DFT results

With PBEsol + Kubo-Greenwood, we obtain for randomly placed Sn atoms on Si sites in TiSi2 (space group Fddd) (11.9 per 100 lattice sites, or 18% of the Si sites, atoms at rest, averaged over directions) (remark: over 15% unsure, as the sampled cells differ; the extrapolation to zero broadening is over 20% unsure) a ρ0 of 20.1 μΩ-cm and a ρ_res/c (c = defect concentration) of 1.7 μΩ cm per % of sites.
With PBEsol + Kubo-Greenwood, we obtain for randomly distributed substitutional F on Ru sites in ruthenium aluminide (space group Pm-3m, No. 221) (mean over directions with stationary atoms, defect-to-lattice-site ratio 6.1:100, or 12% of the ruthenium positions) (remark: many defects may have changed form on relaxing; not fully relaxed) a ρ0 of 76.1 μΩ-cm and a ρ_res/c (c = defect concentration) of 12 μΩ cm per % of sites.